Calculated properties

crystal & system & theory & remark & ¹⁷O quadrupolar coupling constant C_Q [MHz] & asymmetry parameter η of the electric field gradient tensor \\
\hline
amorphous In-Ga mixed oxide with a molar In-to-Ga ratio of 1:1 & O atom (bonded to 1 In and 2 Ga; 3.00 Å from the defect) at an O vacancy with one H 3.2 Å away (charge -1; as H on metal; the missing O was bonded to 1 In and 2 Ga; the metals nearest to the vacant site are In at 1.7 Å, Ga at 1.7 Å, Ga at 2.2 Å, Ga at 2.6 Å and Ga at 3.5 Å) & DFT (r2SCAN) & such values missed their lab check; a learned potential made the glass; metals trap two of the electrons, and in HSE06 such forms are almost never as stable as charge +1; includes a lasting rearrangement of the glass & 5.72 & 0.45 \\